Calculated properties

CsTlTiF6 (P312, trigonal); r²SCAN; volume: 22 Å³ per atom
AgMg5Se6 (C2/m, monoclinic); r²SCAN; states at the Fermi level per eV per atom of its element (Ag 4d): 0.76; states at the Fermi level per eV per atom of its element (Se 4p): 0.71
Sr2CaPd3Pt6 (R-3m, rhombohedral); r²SCAN; volume: 19 Å³ per atom
Fe6Ni5Cu (Cmmm, orthorhombic); r²SCAN; elastic constant (C44): 117 GPa; elastic constant (C55): 117 GPa; elastic constant (C66): 146 GPa